ordered Mg0.4Cd0.4Hg0.2Te (R3m, No. 160) was studied in DFT (PBEsol), where its elastic constant C13 equals 26.86 GPa, its elastic constant C33 equals 61.89 GPa, its elastic constant C44 equals 11.05 GPa and its Poisson's ratio (Hill average) equals 0.352.
ordered Hf0.5Ti0.25Zr0.25O2 (Amm2, No. 38) was studied in AM05, where its volume equals 10.7 Å³/atom.
a fluorite-type PbF2(1 1 1) slab (film thickness 3.5 Å) was studied in DFT-LDA (remark: doubtful: it includes the strain energy of another functional's geometry), where its surface energy equals 0.49 J/m2.
Within PET-MAD-S 1.6 (machine-learned potential), ordered Sc0.6Al0.2In0.2N (Imm2, No. 44) is found to have a formation energy of -1.54 eV/atom.
Within DFT (PBE), the (100) surface of epsilon-Ag3Sn (Pmmn) (11.9 Å film) is found to have a work function of 4.41 eV.
Within PET-MAD-S 1.6 (machine-learned potential), SnSeS (Imma, No. 74) is found to have a volume of 25.3 Å³/atom.
a Li2CoTiO4(0 1 0) slab (C2/m, No. 12) (film thickness 7.4 Å) was studied in DFT (PBE), where its work function equals 4.42 eV.
The (001) surface of rock-salt YSe (Fm-3m) (8.5 Å film) was studied in r2SCAN meta-GGA (remark: doubtful: it includes the strain energy of another functional's geometry), where its surface energy equals 0.48 J/m2.
Within DFT (PBEsol), In substituting for Mg (site 3 of 3) in Mg5ZnO6 (C2/m) (1 in 10) is found to have a lattice constant a of 15.81 Å, a lattice constant b of 3.039 Å, a lattice constant c of 5.252 Å, a mean distance from the doped site to its 6 nearest neighbours of 2.241 Å and a change in volume per atom of 5.613 %.
Within HSE06@PBE, antifluorite Li2S (Fm-3m) is found to have a calculated band gap of 4.32 eV.
A neutral Ti vacancy defect (next to 6 S) in TiSSe (P-3m1, No. 164) (periodic cell with 24 atoms) was studied in GFN1-xTB (tight binding) (remark: doubtful: it relaxed to a cell whose proportions differ from the given one's by over 8%), where its density of states within about 0.4 eV of the Fermi level equals 0.993 states/eV per atom.
BaMg2Bi2 (P-3m1, No. 164) was studied in DFT (PBE), where its calculated widest gap near the Fermi level equals 0.530 eV and its calculated gap between filled and empty levels equals 0.530 eV.